Calculated properties

crystal & space group & method & remark & energy of formation [eV/atom] \\
\hline
ordered Mg$_{1.5}$Zn$_{0.5}$IrSi & P3m1 & DFT-r2SCAN & - & -0.6 \\
ZrIr2In & Pmmm & r²SCAN+SOC & doubtful: it includes the strain energy of another functional's geometry & -0.6 \\